rhombohedral CsPuTe₂ in R3̄m, #166 by r2SCAN+rVV10 → mean electron mass 9.40 m_e
Na2PbGeBr6 in R3 by r2SCAN+rVV10 → electrons per atom (filled shells, Pb 6s) 2.0, band centre from the valence band top (filled shells, Pb 6s) -7.12 eV, electrons per atom (filled shells, Pb 6p) 1.4, electrons per atom (filled shells, Ge 4s) 2.0, band centre from the valence band top (filled shells, Ge 4s) -6.41 eV, electrons per atom (filled shells, Ge 4p) 1.6
cubic NbFe₄Pt in F4̄3m, #216 by DFT (r2SCAN) → reflectance (450 nm) 58 %, reflectance (550 nm) 59 %, reflectance (633 nm) 60 %, reflectance (650 nm) 60 %
rhombohedral Ba₆N₂Te₃ in R3̄c, #167 by r2SCAN+rVV10 → field gradient Vzz (Ba) 9.93 ×10²¹ V/m², field gradient's asymmetry (Ba) 0.71, quadrupole coupling size (Ba) 56.7 MHz, highest NQR line (Ba) 30.6 MHz, field gradient Vzz (Te) -4.41 ×10²¹ V/m², field gradient's asymmetry (Te) 0.44
cubic K₂ThNpO₆ in Fm3̄m, #225 by hybrid DFT (HSE06) → computed band gap 3.90 eV
tetragonal CaTiIr₂ in P4/mmm, #123 by DFT (r2SCAN) → field gradient Vzz (Ca) -3.45 ×10²¹ V/m², field gradient's asymmetry (Ca) 0.00, quadrupole coupling size (Ca) 3.40 MHz, highest NQR line (Ca) 0.728 MHz, field gradient Vzz (Ti) -1.23 ×10²¹ V/m², field gradient's asymmetry (Ti) 0.00
monoclinic Ra₂N₂H in C2/c, #15 by DFT (r2SCAN) → electrons per atom (filled shells, N 2p) 3.7, band centre from the Fermi level (filled shells, N 2p) -4.55 eV, electrons per atom (filled shells, H 1s) 1.6, band centre from the Fermi level (filled shells, H 1s) -3.43 eV
tetragonal Ti₂Cu₃ in I4/mmm, #139 by DFT (r2SCAN) → shear modulus 55.7 GPa, Young's modulus 149 GPa, Poisson ratio 0.33, density 6.97 g/cm³, hydrostatic bulk modulus 147 GPa, universal anisotropy index 2.1
orthorhombic NbVFe in Imma, #74 by DFT (r2SCAN) → mean Bader basin volume (Nb) 15.9 Å³, mean Bader basin volume (V) 12.1 Å³, mean Bader basin volume (Fe) 14.7 Å³
tetragonal SrPt₂SnGe in P4/nmm, #129 by DFT (r2SCAN) → absorption of a small sphere in water (400 to 700 nm) 29 μm²/μm³, absorption of a small sphere in water (700 to 1350 nm) 5.7 μm²/μm³
LaRuZn11 in C2/m by DFT (r2SCAN) → nearest neighbours (Ru–Zn) 2.54 Å, nearest neighbours (Zn–Zn) 2.54 Å, nearest neighbours (La–Zn) 3.20 Å
orthorhombic Zr₅FeAu₂ in Pbam, #55 by DFT (r2SCAN) → sizes of spin moments (with spin-orbit coupling, Fe) 0.38 μB
ScZrPdAu in Pmm2 by DFT (r2SCAN) → mean Bader basin volume (Sc) 10.9 Å³, mean Bader basin volume (Zr) 15.0 Å³, mean Bader basin volume (Pd) 23.8 Å³, mean Bader basin volume (Au) 25.9 Å³
tetragonal Y₅Ru₄Cu in P4/mmm, #123 by DFT (r2SCAN) → colour CIELAB (L*) 76, colour CIELAB (a*) -5, colour CIELAB (b*) 13, colour CIELAB (C*) 14
trigonal SrCrTeO₆ in P3̄1c, #163 by DFT (r2SCAN) → electron density of states mass 19 m_e, effective density of conduction states at 300 K 2.1e+21 per cm³, distance to the next conduction band of its spin 0.00 eV, hole mass 12 m_e, hole density of states mass 9.6 m_e, effective density of valence states at 300 K 7.5e+20 per cm³
monoclinic BaCa₃Zn in P2₁/m, #11 by DFT (r2SCAN) → electrons per atom (filled shells, Ba 5p) 6.0, band centre from the Fermi level (filled shells, Ba 5p) -14.63 eV, electrons per atom (filled shells, Zn 3d) 10, band centre from the Fermi level (filled shells, Zn 3d) -7.36 eV